Calculated properties

HISS + transition-state theory with a kT/h prefactor predicts that near-interface trivalent germanium (two Ge back bonds, one O back bond), GeO₂ on Ge(001) (0.9 Å into the Ge from interface 1, total charge 0, reaction: Ge-F + H2O → Ge-OH + HF) (remark: one path at one site in one model; more than one step, with one saddle converged; not checked against measurements) has a log10 of the forward rate constant (s⁻¹) from the ZPE-corrected barrier at 125 °C of 2.6, a log10 of the forward rate constant (s⁻¹) from the ZPE-corrected barrier at 400 °C of 7.0, a log10 of the ZPE-corrected reverse rate constant in s⁻¹ at 125 °C of 3.9 and a log10 of the ZPE-corrected reverse rate constant in s⁻¹ at 400 °C of 7.8.
PBEsol on HSE06 geometries predicts that N on O's site next to W on Hf's site in HfZrO4 [Pc] (polar orthorhombic phase, Hf and Zr in alternate (001) planes, charge 0, spin 1/2, on the O site with 2 Hf and 1 Zr at a mean 2.11 Å, about C1 symmetry, nucleus: N with 1 W at 1.77 Å, 1 Hf at 2.26 Å and 1 Zr at 2.33 Å, part of the defect, 1.77 Å from the atom with the most spin) has a ¹⁴N isotropic hyperfine coupling constant of -2.55 MHz, a dipolar hyperfine coupling T of ¹⁴N (A∥ = A_iso + 2T) of 1.10 MHz, a ¹⁴N quadrupole coupling constant e²qQ/h of -1.88 MHz and a Voronoi atomic spin population ρ of -0.025 electrons.
non-spin-polarized r2SCAN+rVV10//rev-vdW-DF2 in VASP predicts that the elementary step CH₃CH₂CH₂C* + * → CH₃CH₂CHC* + H* on Rh(100) (remark: the same calculation in rev-vdW-DF2 missed its lab check; these minima needn't be the lowest) has an E_a,fwd (from the adjacent pre-TS minimum) of 0.515 eV and a reverse barrier height measured from the first local minimum past the saddle point of 0.633 eV.
TASK on r2SCAN geometries gives cerium-doped c-SrTiO₃ (Pm-3m) (Ce on 12.5% of Ti sites, 2.1×10²¹ Ce atoms per cm³) (regularly spaced neutral dopants, constrained to the pristine r2SCAN cell, no SO coupling) (remark: not checked against measurements; forms that distort the whole host were lower) an energy shift upon doping of the lowest component of the split valence band maximum of -0.174 eV, a SW of the lowest VBM sublevel of 10 %, a valence band edge shift due to doping (second split component from the bottom) of -0.073 eV and a weight of the second-lowest split VBM level in the spectral function of 87 %.
r2SCAN+rVV10 with HSE06 band edges + a hydrogenic model with r2SCAN's band mass gives Liᵢ in 2H-molybdenum diselenide (remark: a lower state may be missing) a transition level ε(+/0) measured from the VBM of 1.34 eV and a transition level ε(+/0) measured down from the CBM of 0.05 eV.
HSE06 hybrid DFT predicts that Oᵢ in orthorhombic hafnium oxide [Pca2₁] (overall spin moment 0 μB when the defect charge is +2, 1 μB when it is +1, metastable arrangement when it is +2) (remark: one charge is never the lowest (negative U); the host itself traps this carrier about as well) has a transition level ε(2+/+) measured from the VBM of 0.35 eV and a transition level ε(2+/+) measured down from the CBM of 5.73 eV.
one-shot HSE06 on r2SCAN+rVV10 orbitals and geometries predicts that an unsupported (101̄0) film of hexagonal (P-3m1) La₂O₃, 4 cation layers thick (2×1 slab with H₂O adsorbed on both sides, 5 per 48 Å² on each, indexed to a 3.9 × 3.9 × 6.1 Å cell) (remark: not checked against measurements; sensitive to the arrangement of H; the k-mesh can miss a band edge) has an E_vac − E_VBM averaged over both surfaces of 6.21 eV, an EA (average of both surfaces) of 1.12 eV and a computed E_gap (counting any surface states) of 5.1 eV.
GGA-PBEsol predicts that C diffusion along the Σ5 (001) twist grain boundary in fcc Cu (remark: the same calculation in r2SCAN missed its lab check; may depend on the cell's width) has a barrier to interstitial diffusion of C along [1̄30] of 0.74 eV.
r2SCAN-D4/SMD//B3LYP-D4 predicts that the aqueous cleavage of the Si-N bond of Si(OPO(OH)2)(OH)2-NHSiH3 (a cluster model of nitride in phosphoric acid) by HF with HCl (3 further explicit waters, etchant at 1 mol/L, its parts already together, associative path) (remark: this method missed its lab check; the change with temperature is unreliable; ωB97M-V's Si-N barriers are far below those from measured etch rates) has a log10 of the Eyring rate constant per bond (s⁻¹) at 80 °C and 1 M preassociated etchant of 10.0.
HSE06 on r2SCAN geometries predicts that a Zn atom (bonded to 4 O; 3.23 Å from the defect) at interstitial H (charge -1; as H on metal; nearest metals Zn at 1.7 Å, Zn at 1.7 Å, Ga at 2.9 Å, Zn at 3.2 Å and Zn at 3.2 Å) in amorphous Ga-Zn oxide (Ga:Zn = 1:5) (remark: such values missed their lab check; a learned potential made the glass; usually not the lowest form at this charge) has a ⁶⁷Zn quadrupolar coupling constant C_Q of -17.8 MHz.
r2SCAN on HSE06 geometries gives N_O–B_Si in tetragonal hafnium silicate [I4₁/amd] (charge +3, spin 1/2, about C1 symmetry, nucleus: O with 1 Si at 1.63 Å and 2 Hf at 2.10 to 2.39 Å, 2.81 Å from the atom with the most spin) (remark: in a test radical the isotropic part was over 25% off the all-electron value) an isotropic hyperfine parameter a for ¹⁷O of -6.91 MHz and a uniaxial hyperfine constant b of the oxygen-17 nucleus (A∥ = a + 2b) of -2.70 MHz.
r2SCAN meta-GGA predicts that Pd migration by the vacancy mechanism in Ti2AlC [P63/mmc] (on Al's site, paired with a vacancy of Al) has a Bader charge on Pd in the most stable configuration of -1.74 e, a m_Pd, lowest-energy state of 0 μ_B, a relaxation volume in the lowest-energy state of -1.7 Å3, a nearest palladium-titanium separation in the lowest-energy state of 2.83 angstrom and a nearest palladium-aluminum separation in the lowest-energy state of 2.86 angstrom.
PBEsol at r2SCAN's lattice gives Mg on Si's site next to a vacancy of C in 4H-SiC [P63mc] (4H polytype, charge -2, Cs symmetry, local vibrational mode: the highest of 3, mostly of atoms other than the defect's Mg, in a phonon gap) (remark: its lab check passed, but had no case like this) a harmonic vibrational wavenumber of 686 cm⁻¹.
optB86b-vdW on r2SCAN geometries predicts that Zr diffusion via vacancies in orthorhombic zirconium disilicide [Cmcm] (self-diffusion, c<a<b axis convention) (remark: not checked against measurements; a lower path may be missing; activation energies built on it missed their lab check) has a migration barrier within the (010) plane of 5.31 eV and an upper limit on the migration energy for diffusion in all three dimensions of 5.33 eV.
binary-encounter-Bethe (BEB) theory on G0W0 levels//ωB97X-D3(BJ) predicts that gaseous Zn(allyl)2 (name: bis(allyl)zinc) (remark: this method missed its lab check) has a maximum total electron-impact ionization cross section of 19.5 Å².
PBEsol at r2SCAN's lattice predicts that Vac_N–P_N in wurtzite gallium nitride (charge state -1, Cs symmetry) has an average P–Ga bond length over 4 bonds to the defect P of 2.248 angstrom.
r2SCAN molecular dynamics gives the recoil ejection of AlF(OH) from the surface of non-crystalline Al₂O₃ with OH, rearranged, then with added HF at an areal density of 0.9 nm⁻² (one run with AlF(OH) recoiling as a unit at an initial 16.22 eV along the outward normal, bound to the surface by 2 Al–O bonds, its Al starting 2.05 Å below the uppermost atom, 1.11 nm² supercell at 0 K) (remark: a learned potential made the glass) a potential energy gained by the system at time 68.78 fs of 10.13 eV, a potential energy gained by the system at time 85.72 fs of 11.11 eV and a potential energy gained by the system at time 103.72 fs of 11.27 eV.
rev-vdW-DF2 gives a substitutional Co impurity at a lattice site 0.3 Å beneath the (101̄1) surface of Ru (remark: this method missed its lab check on pure metals) a substitutional formation energy referenced to ferromagnetic solid Co and to solid Ru of 0.06 eV.
r2SCAN with semicore states gives an O atom (bonded to 4 Zn at 1.88 to 2.00 Å) in amorphous oxide of In and Zn in the atomic ratio 1:3 (no defects, quench #6) (remark: such values missed their lab check; a learned potential made the glass) a nuclear quadrupole coupling constant C_Q of ¹⁷O of 1.63 MHz.
G0W0@ωB97X-D3(BJ)//ωB97X-D3(BJ) gives gaseous CoCp(CO)(CNMe) (name: carbonyl(cyclopentadienyl)(methyl isocyanide)cobalt) (remark: not checked against measurements) an E_B of occupied level 7 (numbered from the HOMO, degenerate levels grouped) of 12.4 eV, an E_B of occupied level 8 (numbered from the HOMO, degenerate levels grouped) of 12.6 eV, an E_B of occupied level 9 (numbered from the HOMO, degenerate levels grouped) of 12.8 eV, an E_B of occupied level 10 (numbered from the HOMO, degenerate levels grouped) of 13.2 eV, an E_B of occupied level 11 (numbered from the HOMO, degenerate levels grouped) of 13.8 eV and an E_B of occupied level 12 (numbered from the HOMO, degenerate levels grouped) of 13.8 eV.
LAK on r2SCAN geometries gives a metal with a share of the trapped electrons at an O vacancy holding one H (charge -1; with two electrons trapped on metals) in amorphous InGaZnO4 of low density (5.53 g/cm³) (remark: such values missed their lab check, which had only other elements; a learned potential made the glass; some sites may ionize in a larger cell; some sites aren't minima in HSE06; some sites include a lasting rearrangement of the glass; most sites are probably less stable than at charge +1) a ¹¹⁵In NMR quadrupolar coupling magnitude abs(C_Q), averaged over 32 In sites of 328 MHz, a lower end of the range of ¹¹⁵In C_Q magnitudes at 32 indium sites of 146 MHz, an unsigned quadrupolar coupling C_Q of the ¹¹⁵In nucleus, greatest value among 32 sites where the species is In of 579 MHz, a variability (1 SD) in the magnitude of the ¹¹⁵In QCC (C_Q) across 32 In-occupied sites of 113 MHz, an average magnitude of C_Q = e²qQ/h for ¹¹⁵In over the 12 sites with In–O coordination number 3 of 363 MHz and an average magnitude of C_Q = e²qQ/h for ¹¹⁵In over the 13 sites with In–O coordination number 4 of 292 MHz.
B3LYP-D4/C-PCM predicts that the transition state in the aqueous cleavage of the Si-Si bond of SiH(SiH3)2-SiH3 (a cluster model of silicon) by HF (2 further explicit waters, etchant at 1 mol/L, direct path with no adduct; at this point: Si-F forms, Si-Si breaks and 3 H transfers) has a d(Si–Si) for the bond to the leaving group of 3.252 angstrom, an imaginary frequency magnitude of 70 cm⁻¹, a length of the partially formed Si-F bond of 1.681 angstrom and a bond angle between the attacking and departing groups of 175 °.
harmonic transition-state theory on RPBE//rev-vdW-DF2 predicts that CH₃CH₂I* → CH₂CH₂I* + H* on Mo(110) already carrying 5.3 × 10¹⁴ Br adatoms/cm² (surface cell area 1.12 nm²) (remark: the layer rearranges into a higher form than its reference, and a lower one may exist; an adsorbed state may be short-lived; the saddle is mainly another motion than the bond's breaking; further bonds break past the saddle) has a log10 k_b (s⁻¹ per site, unit coverages) at 300 °C of 13.1.
r2SCAN with HSE06 band edges gives Sr on Al's site in InAl3P4 [P-43m] (an ordered alloy) (remark: this method missed its lab check on levels) an E_ZPL (electron capture, initial charge 0) of 1.65 eV, a Franck–Condon shift for electron capture at charge 0 of 0.30 eV, an average phonon energy for electron capture in charge state 0 of 26 meV, a classical barrier for nonradiative electron capture in the 0 charge state of 1.54 eV and an emission FWHM at room temperature for electron capture in charge state 0 of 0.30 eV.
RPBE at r2SCAN's lattice predicts that C_As–C_As in cubic boron arsenide (charge 0, Cs symmetry, local vibrational mode: the 2nd highest of 12 found about its light atoms) (remark: the structure may be metastable in r2SCAN; further local modes may be missing) has a vibrational wavenumber in the harmonic approximation using a cell with 64 sites and a single k point of 893 cm⁻¹.
HSE06 at r2SCAN's lattice gives Vac_Se–Li_Zn in zinc-blende ZnSe [F4̄3m] (charge +1, C3v symmetry, local vibrational mode: the only one, 2-fold degenerate) (remark: the structure may be metastable in r2SCAN) a vibrational wavenumber in the harmonic approximation using a cell with 64 sites and a single k point of 423 cm⁻¹.
RPBE//rev-vdW-DF2 predicts that the SiH₄* + I* → SiH₃* + HI* step on the (110) facet of tetragonal-phase MoSi₂ with Mo/Si termination (remark: not checked against measurements) has a ΔE of reaction with adsorbates at infinite separation of 1.16 eV.
HSE06 hybrid DFT predicts that polar orthorhombic (Pca21) ZrO2 with Y on 6.25% of the cation sites and W on 3.12% of the cation sites (stress-free, one quasi-random Zr29Y2WO64 cell) (remark: not checked against measurements) has a unit-cell dimension a of 5.281 angstrom, a cell parameter b of 5.071 angstrom and a unit-cell edge c of 5.096 angstrom.
DD-r2SCAN gives Sn_C–Al_C in diamond (carbon) (most stable configuration of each charge state) a relaxation volume in charge state 0 of 23.8 Å3, a minimum dE_f/dε over defect orientations for biaxial tensile strain in the (001) plane, charge state 0 of -1298 meV/%, a maximum dE_f/dε over defect orientations for biaxial tensile strain in the (001) plane, charge state 0 of -1138 meV/%, a rate of change of the formation energy with uniaxial-stress tensile strain along [110], q = 0, lowest value over orientations of -670 meV/% and a maximum ∂E_form/∂ε over orientations, uniaxial tension along [110] with lateral relaxation, charge state 0 of -456 meV/%.
rev-vdW-DF2//r2SCAN+rVV10 predicts that GeO₂(110) (rutile, fluorinated, initial terminal F: 5.6 nm⁻², initial bridging F: 5.6 nm⁻², HF adsorbed: 0.9 nm⁻²) (1.07 nm² surface cell) (remark: sensitive to the slab's thickness) has a vacuum level shift relative to the unmodified surface, referenced to the electrostatic potential deep in the slab of 0.21 eV.
optB88-vdW//rev-vdW-DF2 gives AlH3(N(CH3)3) adsorbed on Al-terminated θ-CuAl2(001) precovered with 3.3 (Cp) per nm² (surface cell area 1.83 nm²) (remark: the same calculation in rev-vdW-DF2 missed its lab check on clean surfaces; the surface itself rearranges; an adsorbed state may be short-lived; the search may have missed a lower arrangement of the layer; the clean surface's cell may differ in width) a weakening of adsorption relative to the clean surface (positive if weaker) of 0.63 eV.
r2SCAN+rVV10 gives the band of the symmetric Si-C stretch of C bonded to four Si (mixed with the motion of the slab's own bonds; skeletal bend at C bonded to four Si; one mode per cell) at the reacting site after the step SiH2Cl2(g) → SiHCl2* + H* (at the two atoms of one dimer (bare Si and bare C)) on (2×1) reconstruction of clean Si(001) (cell area 2.4 nm²) (remark: the product may have lower forms) a mean bond distance of the stretching bonds of 1.968 angstrom, a Cartesian interatomic force constant along the bond of 6.9 eV/Å² and an assigned motion's contribution to the vibrational band of 27 %.